| formula | space group | case | method | result |
|---|---|---|---|---|
| Pb5Se6 | C2/m, monoclinic | - | r2SCAN meta-GGA | electronic DOS in a window of about ±0.4 eV centered on the Fermi energy 0.558 states/eV per atom |
| TiCo6Ge6 | P6/mmm | -3% uniaxial strain along [11-20] | r2SCAN meta-GGA | electronic DOS in a window of about ±0.4 eV centered on the Fermi energy 0.665 states/eV per atom; strain energy 10.78 meV atom⁻¹; uniaxial stress (+ tensile, − compressive) -9.033 GPa |
| ordered MgYRh2Sn0.5Si1.5 | P1, triclinic | - | DFT (PBEsol) | electronic DOS in a window of about ±0.4 eV centered on the Fermi energy 0.454 states/eV per atom |
| Pb5Ge6C | Pm, monoclinic | - | HSE06 hybrid DFT | electronic DOS in a window of about ±0.4 eV centered on the Fermi energy 0.343 states/eV per atom |
| Ta3O8 | Pmma | - | DFT (PBEsol) | electronic DOS in a window of about ±0.4 eV centered on the Fermi energy 0.425 states/eV per atom |
| Sn4Si7C | Pm, monoclinic | - | SCAN | electronic DOS in a window of about ±0.4 eV centered on the Fermi energy 0.125 states/eV per atom |
| HfTi2PtSe8 | P2/m, monoclinic | under +2.4% shear between [100] and [010] | rev-vdW-DF2 | electronic DOS in a window of about ±0.4 eV centered on the Fermi energy 0.364 states/eV per atom; strain energy 1.467 meV atom⁻¹; shear stress 0.858 GPa |
| CuCo2Al3 | I4/mmm | +4.5% shear strain between [100] and [001] | DFT-LDA | electronic DOS in a window of about ±0.4 eV centered on the Fermi energy 0.512 states/eV per atom |